{"compound": "diamond (C)", "system": "N_C–Be_C complex, charge 0, spin 1/2, about Cs symmetry, nucleus: C with 4 C at 1.53 to 1.56 Å, 2.42 Å from the atom with the most spin, mean of 2 alike", "method": "DFT-HSE06", "smallest-magnitude principal component of the carbon-13 HFC tensor [MHz]": 14.7, "¹³C hyperfine principal value A2 (intermediate in magnitude) [MHz]": 14.8, "largest-magnitude principal value of the ¹³C hyperfine tensor [MHz]": 30.8, "core spin-polarisation contribution to the ¹³C Fermi contact term [MHz]": -5.41}